First-principles data

formula	symmetry	system	functional	remark	result
aluminum nitride	-	Zr-for-Al substitution next to a Hf-for-Al substitution, charge 0, spin 1, about Cs symmetry, nucleus: N with 3 Al at 1.89 to 1.90 Å, 1 Hf at 2.10 Å and 1 Zr at 2.79 Å, 2.79 Å from the atom with the most spin	HSE06	the ground state is unsure	isotropic ¹⁴N hyperfine coupling a 0.51 MHz; axial ¹⁴N hyperfine coupling b (A∥ = a + 2b) -0.69 MHz; quadrupole coupling eQVzz/h of ¹⁴N -1.08 MHz; field-gradient asymmetry η 0.65; net spin on the atom (in its Voronoi cell) 0.085 electrons; net p spin on the atom (in its PAW sphere) 0.014 electrons
gallium nitride	-	Li-for-Ga substitution next to a Fe-for-Ga substitution, charge +1, spin 3, about Cs symmetry, nucleus: N with 1 Fe at 1.84 Å, 2 Ga at 1.96 Å and 1 Li at 2.04 Å, 1.84 Å from the atom with the most spin	PBEsol on HSE06 geometries	may be spin-contaminated; not a gapped ground state in this method	isotropic ¹⁴N hyperfine coupling a 2.81 MHz; axial ¹⁴N hyperfine coupling b (A∥ = a + 2b) -1.53 MHz; quadrupole coupling eQVzz/h of ¹⁴N 1.57 MHz; net spin on the atom (in its Voronoi cell) 0.114 electrons
h-BN	P63/mmc	Mg on B's site next to interstitial H, at the measured lattice, charge -1, spin 1/2, about Cs symmetry, nucleus: N with 3 B at 1.44 to 1.49 Å, 4.17 Å from the atom with the most spin, mean of 2 alike	r2SCAN on HSE06 geometries	this charge is never the stable one; in a test radical the isotropic part was over 25% off the all-electron value	isotropic ¹⁴N hyperfine coupling a 0.79 MHz; axial ¹⁴N hyperfine coupling b (A∥ = a + 2b) 0.16 MHz